Computed values

In2Ir (I4/mcm) by r2SCAN meta-GGA → ΔEf -0.23 eV/atom
CrGa2Ir (Fm-3m) by MS-B86bl → DOS within ~0.2 eV of EF 0.421 states/eV per atom, mean Fermi speed 3.431 10⁵ m/s, near-EF spin polarization 47.14 %, largest local magnetic moment (spin contribution) 3.157 μ_B